When tetragonal HfTiZnGa in I4̄m2, tetragonal is calculated with DFT-r2SCAN, the DOS near EF (about ±0.4 eV) is 0.712 states/eV per atom.
We ran DFT-r2SCAN on a mercury-on-gallium substitution (Hg_Ga) in cubic RhCoZnGa in F4̄3m, cubic (site fraction 1/8) and found that its DOS near EF (about ±0.4 eV) is 0.554 states/eV per atom.
We ran DFT-r2SCAN on a lead-on-antimony substitution (Pb_Sb) in orthorhombic CuSbSnS₄ in Imma, orthorhombic (site fraction 1/4) and found that its DOS near EF (about ±0.4 eV) is 0.248 states/eV per atom.
When a neutral vacant palladium site (Va_Pd) in tetragonal FeCoPdNi in P4mm, tetragonal (cell size N_atoms = 32) is calculated with DFT-PBEsol, the DOS near EF (about ±0.4 eV) is 1.111 states/eV per atom, the spin polarization ratio near the Fermi energy is -69.85 %, the net μ_spin per cell is 44.75 μB and the maximum spin magnetic moment on a single atom is 2.805 μB.
We ran HSE12 on Lu substituting for Ti (site 3 of 3) in Ba2Ti6O13 in C2/m (1 in 12) and found that its DOS near EF (about ±0.4 eV) is 0.074 states/eV per atom.
We ran DFT-r2SCAN on an antimony-on-tantalum substitution (Sb_Ta) in rhombohedral TaRe₃S₄Te₄ in R3m, rhombohedral (site fraction 1/4) and found that its DOS near EF (about ±0.4 eV) is 0.389 states/eV per atom.
When Y substituting for Sc (12-fold site) in Sc6ZnTe2 in P-62m (1 in 18) is calculated with DFT-r2SCAN, the DOS near EF (about ±0.4 eV) is 1.037 states/eV per atom.
We ran rSCAN on HfRhP in P31m and found that its DOS near EF (about ±0.4 eV) is 0.436 states/eV per atom.
When orthorhombic HfZrTi₂As₂ in Cmcm, orthorhombic is calculated with HSEsol, the DOS near EF (about ±0.4 eV) is 0.406 states/eV per atom.
We ran TM on a phosphorus-on-nitrogen substitution (P_N) (site 6 of 6) in trigonal HfZr₄NbN₆ in P3m1, trigonal (site fraction 1/18) and found that its DOS near EF (about ±0.4 eV) is 0.341 states/eV per atom.
When a barium-on-lanthanum substitution (Ba_La) in tetragonal LaIn₂Sn in P4/mmm, tetragonal (site fraction 1/8) is calculated with vdW-DF3-opt1, the DOS near EF (about ±0.4 eV) is 0.537 states/eV per atom.
We ran HSE12s on orthorhombic Co₈Fe₃Ru₃Ni₂ in Fmm2, orthorhombic and found that its DOS near EF (about ±0.4 eV) is 0.306 states/eV per atom, its spin polarization ratio near the Fermi energy is -32.77 % and its maximum spin magnetic moment on a single atom is 3.351 μB.
We ran HSEsol on TaWSSe3 in P-3m1 and found that its DOS near EF (about ±0.4 eV) is 0.276 states/eV per atom.
We ran HSEsol on a hafnium-on-zirconium substitution (Hf_Zr) in orthorhombic ZrPd₃Ge₂ in Pmc2₁, orthorhombic (site fraction 1/4) and found that its DOS near EF (about ±0.4 eV) is 0.407 states/eV per atom.
We ran r2SCAN+SOC on a neutral Pt-on-Hf antisite in B33 HfPt in Cmcm (24-atom cell) and found that its DOS near EF (about ±0.4 eV) is 0.500 states/eV per atom.
When orthorhombic CrCo₂Ge in Cmmm, orthorhombic is calculated with DFT-PBEsol, the DOS near EF (about ±0.4 eV) is 0.782 states/eV per atom, the spin polarization ratio near the Fermi energy is 74.55 % and the maximum spin magnetic moment on a single atom is 1.959 μB.